Compound & System & Theory & Remark & Bond length averaged over the stretching bonds [Å] & Cartesian force constant of the bonded pair projected onto the bond axis [eV/Å²] & Contribution of the assigned motion to the band [%] \\
\hline
(0001) surface of α-quartz SiO2 bearing 9.7 geminal silanols per nm² & band of the Si-O stretch of OH bonded to Si (mixed with the antisymmetric Si-O stretch of OH bonded to Si; the higher in wavenumber of 2 such; 3 modes per cell) at the reacting site after the step O-H* + HfCl4 → O-HfCl3* + HCl, computational cell 1.4 nm² in area & r²SCAN+rVV10 & the product may have lower forms & 1.611 & 28.5 & 50 \\